Computed values

We ran r²SCAN+rVV10 on Sm2Cu2Cd (space group P4/mbm) and found that its G-modulus is 19 GPa and its tensile modulus is 53 GPa. When Zr15WSi16 (space group Cm) is calculated with r2SCAN, the G-modulus is 100 GPa and the tensile modulus is 246 GPa. We ran r²SCAN+rVV10 on K2Sn2O3 (space group I213) and found that its G-modulus is 21 GPa and its tensile modulus is 50 GPa. When SnZn2SiN4 (space group Pc, monoclinic) is calculated with r²SCAN+rVV10, the G-modulus is 92 GPa and the tensile modulus is 236 GPa. When Ba2FeNbO6 (space group Fm-3m) is calculated with r2SCAN, the G-modulus is 90 GPa and the tensile modulus is 228 GPa. When GaCu6Pd12 (space group R-3, rhombohedral) is calculated with r2SCAN, the G-modulus is 47 GPa and the tensile modulus is 130 GPa. We ran r2SCAN on CaNb2O6 (space group Pbcn) and found that its G-modulus is 55 GPa and its tensile modulus is 141 GPa. When CaLiN (space group Pnma, orthorhombic) is calculated with r2SCAN, the G-modulus is 43 GPa and the tensile modulus is 109 GPa. We ran r2SCAN on V4Ba3O13 (space group C2/c, monoclinic) and found that its G-modulus is 15 GPa and its tensile modulus is 41 GPa. When TaFeSi (space group Pnma) is calculated with r²SCAN+rVV10, the G-modulus is 116 GPa and the tensile modulus is 292 GPa. When Ga2Sr3O6 (space group P21/c, monoclinic) is calculated with r2SCAN, the G-modulus is 35 GPa and the tensile modulus is 90 GPa. We ran r2SCAN on InBa2NaO4 (space group P4/mmm, tetragonal) and found that its G-modulus is 18 GPa and its tensile modulus is 50 GPa. When Ga4Sb2S9 (space group P21/m) is calculated with r²SCAN+rVV10, the G-modulus is 17 GPa and the tensile modulus is 43 GPa. We ran r2SCAN on GaTaHfC (space group P-3m1, trigonal) and found that its G-modulus is 120 GPa and its tensile modulus is 293 GPa. When LiRb2AsO4 (space group Cmc21, orthorhombic) is calculated with r2SCAN, the G-modulus is 14 GPa and the tensile modulus is 37 GPa. When NiSc3Si3 (space group C2/m, monoclinic) is calculated with PBEsol, the G-modulus is 76 GPa and the tensile modulus is 188 GPa.